Simulation summary

With PBEsol+SOC, we obtain for the zirconium tantalum nickel silicide ZrTaNi2Si4 in P4mm a near-Fermi-level density of states (DOS, window half-width ≈ 0.2 eV) of 0.675 states/eV per atom, a maximum site-projected spin moment of 0.147 μ_B and a maximum absolute local orbital moment of 0.015 μ_B.
Calculations on the Mg-Lu-Cu compound MgLuCu2 in Fm-3m with r2SCAN yield a near-Fermi-level density of states (DOS, window half-width ≈ 0.2 eV) of 0.609 states/eV per atom and a mean carrier speed at the Fermi energy of 5.887 10⁵ m/s.
Calculations on the Ti-Ni-Zn compound TiNi2Zn3 in P4/mmm with r2SCAN yield a near-Fermi-level density of states (DOS, window half-width ≈ 0.2 eV) of 0.672 states/eV per atom.
Calculations on Ca2Rh in Fm-3m with AM05 yield a near-Fermi-level density of states (DOS, window half-width ≈ 0.2 eV) of 0.792 states/eV per atom and a mean carrier speed at the Fermi energy of 3.894 10⁵ m/s.
With r2SCAN, we obtain for the Mg-Rh-Pd-Ag compound Mg4RhPd2Ag in R-3m a near-Fermi-level density of states (DOS, window half-width ≈ 0.2 eV) of 0.417 states/eV per atom.
Calculations on the lanthanum indium aluminum germanide La6In2AlGe in F222 with HSE06 yield a near-Fermi-level density of states (DOS, window half-width ≈ 0.2 eV) of 0.598 states/eV per atom.
With PBEsol, we obtain for Ce2Se2BrCl in P-4m2 (+1% uniaxial strain along [001]) a near-Fermi-level density of states (DOS, window half-width ≈ 0.2 eV) of 2.838 states/eV per atom, a spin polarization ratio near the Fermi energy of 97.83 %, a maximum site-projected spin moment of 0.936 μ_B, a ΔE vs. the undeformed cell of 0.747 meV per atom and a uniaxial stress (tension positive) of 1.156 GPa.
With LDA, we obtain for CoCu2Al4 in C2/m (+2% biaxial strain in the (001) plane) a near-Fermi-level density of states (DOS, window half-width ≈ 0.2 eV) of 0.527 states/eV per atom.
Calculations on Co3Si in Pmmn with r2SCAN yield a near-Fermi-level density of states (DOS, window half-width ≈ 0.2 eV) of 0.982 states/eV per atom, a spin polarization ratio near the Fermi energy of -62.98 %, a maximum site-projected spin moment of 1.463 μ_B and a total energy with respect to the P63/mmc structure of -16.28 meV per atom.
With LDA, we obtain for Sn3SSe3Te2 in P3m1 a near-Fermi-level density of states (DOS, window half-width ≈ 0.2 eV) of 0.265 states/eV per atom.
Calculations on RhPt5 in P4/mmm (+4.5% biaxial strain in the (001) plane) with r²SCAN+rVV10 yield a near-Fermi-level density of states (DOS, window half-width ≈ 0.2 eV) of 1.751 states/eV per atom.
Calculations on MgCd3Ga5 in Fmm2 (+1.2% shear strain between [100] and [001]) with r²SCAN+D3(BJ) yield a near-Fermi-level density of states (DOS, window half-width ≈ 0.2 eV) of 0.346 states/eV per atom.
Calculations on the Cr-Rh compound CrRh2 in I4/mmm with AM05 yield a near-Fermi-level density of states (DOS, window half-width ≈ 0.2 eV) of 1.017 states/eV per atom and a mean carrier speed at the Fermi energy of 4.350 10⁵ m/s.
Calculations on the Fe-Pd-Ni compound Fe2Pd3Ni3 in Pm (+1.5% biaxial strain in the (001) plane) with LDA (VWN) yield a near-Fermi-level density of states (DOS, window half-width ≈ 0.2 eV) of 1.111 states/eV per atom, a spin polarization ratio near the Fermi energy of -60.77 % and a maximum site-projected spin moment of 2.744 μ_B.
With PBEsol, we obtain for IrCoCu2Al6 in P3m1 a near-Fermi-level density of states (DOS, window half-width ≈ 0.2 eV) of 0.264 states/eV per atom.
Calculations on the samarium indium telluride SmInTe2 in R-3m with PBEsol+SOC yield a near-Fermi-level density of states (DOS, window half-width ≈ 0.2 eV) of 2.652 states/eV per atom, a maximum site-projected spin moment of 5.354 μ_B and a maximum absolute local orbital moment of 2.000 μ_B.
Calculations on Nb5Se2 in I4/mmm (on the lattice of Nb5Te2) with rev-vdW-DF2 yield a near-Fermi-level density of states (DOS, window half-width ≈ 0.2 eV) of 0.890 states/eV per atom.
With PBEsol, we obtain for AlYAu2 in Fm-3m a near-Fermi-level density of states (DOS, window half-width ≈ 0.2 eV) of 0.418 states/eV per atom, a mean carrier speed at the Fermi energy of 8.046 10⁵ m/s, a C11 of 137.2 GPa, a C12 of 102.7 GPa and a C44 of -7.31 GPa.
Calculations on Mn7Ni in Im-3m with PBEsol yield a near-Fermi-level density of states (DOS, window half-width ≈ 0.2 eV) of 1.858 states/eV per atom, a spin polarization ratio near the Fermi energy of 35.44 % and a maximum site-projected spin moment of 0.874 μ_B.
Calculations on Al2B2P3Sb in P3m1 with HSE06 yield a near-Fermi-level density of states (DOS, window half-width ≈ 0.2 eV) of 0.144 states/eV per atom.
Calculations on the Ag-Cu compound AgCu in R-3m with HSE06 yield a near-Fermi-level density of states (DOS, window half-width ≈ 0.2 eV) of 0.230 states/eV per atom and a mean carrier speed at the Fermi energy of 15.36 10⁵ m/s.
Calculations on Sc4P3S in Cmmm with PBEsol yield a near-Fermi-level density of states (DOS, window half-width ≈ 0.2 eV) of 0.212 states/eV per atom.
With r2SCAN, we obtain for ordered MnAl0.5Ga0.5 in P4/mmm (on the lattice of Mn2CuGa) a near-Fermi-level density of states (DOS, window half-width ≈ 0.2 eV) of 0.515 states/eV per atom, a mean carrier speed at the Fermi energy of 5.062 10⁵ m/s, a spin polarization ratio near the Fermi energy of -35.39 % and a maximum site-projected spin moment of 2.899 μ_B.
With SCAN, we obtain for Al in Im-3m (at 5 GPa) a near-Fermi-level density of states (DOS, window half-width ≈ 0.2 eV) of 0.401 states/eV per atom and a mean carrier speed at the Fermi energy of 16.38 10⁵ m/s.
Calculations on the Mg-Ir-Ga compound Mg2Ir2Ga3 in C2/m (+1.2% biaxial strain in the (001) plane) with r2SCAN yield a near-Fermi-level density of states (DOS, window half-width ≈ 0.2 eV) of 0.370 states/eV per atom and an average in-plane stress (tensile positive) of 1.612 GPa.
With r²SCAN+D3(BJ), we obtain for the palladium niobium selenide PdNb2Se6 in C2/m a near-Fermi-level density of states (DOS, window half-width ≈ 0.2 eV) of 0.518 states/eV per atom.
Calculations on RuGaH6 in R-3 with LDA yield a near-Fermi-level density of states (DOS, window half-width ≈ 0.2 eV) of 0.623 states/eV per atom, a spin polarization ratio near the Fermi energy of -86.26 % and a maximum site-projected spin moment of 0.732 μ_B.
Calculations on the Ti-Ir compound TiIr in P4/mmm (-1.6% uniaxial strain along [001]) with vdW-DF-cx yield a near-Fermi-level density of states (DOS, window half-width ≈ 0.2 eV) of 0.977 states/eV per atom, a mean carrier speed at the Fermi energy of 4.187 10⁵ m/s and a uniaxial stress (tension positive) of -3.300 GPa.
With PBEsol, we obtain for the zirconium niobium nitride ZrNb4N5 in C2/m a near-Fermi-level density of states (DOS, window half-width ≈ 0.2 eV) of 0.409 states/eV per atom.
Calculations on the zirconium niobium oxide ZrNbO4 in R-3m with PBEsol yield a near-Fermi-level density of states (DOS, window half-width ≈ 0.2 eV) of 0.989 states/eV per atom.
With PBEsol, we obtain for the Ti-Pd-Ag compound TiPd2Ag4 in C2/m a near-Fermi-level density of states (DOS, window half-width ≈ 0.2 eV) of 0.482 states/eV per atom.
With HSE06, we obtain for the barium germanide BaGe2 in P-3m1 a near-Fermi-level density of states (DOS, window half-width ≈ 0.2 eV) of 0.076 states/eV per atom.